DFT results

r²SCAN predicts that chalcopyrite BeP2Si (remark: signs depend on the cell's orientation) has a piezoelectric stress constant (e14) of -0.18 C/m² and a piezoelectric stress constant (e36) of -0.15 C/m².